DFT results

| crystal | system | method | remark | areal number density of film Zr to electrode Ni contacts [per nm²] | min. contact length (film Zr to electrode Ni) [Å] | mean separation of film Zr and electrode Ni atoms in contact across the interface [Å] |
|---|---|---|---|---|---|---|
| ferroelectric orthorhombic (Pca2_1) Hf0.5Zr0.5O2(001) sandwiched between short-circuited Ni(001) electrodes | 6 cation planes thick, ordered alloy, fcc Ni strained to fit the film, abrupt single-domain model, polarization relative to cubic fluorite, at the interface P points away from | r2SCAN+rVV10 | not checked against measurements | 11.4 | 2.88 | 3.23 |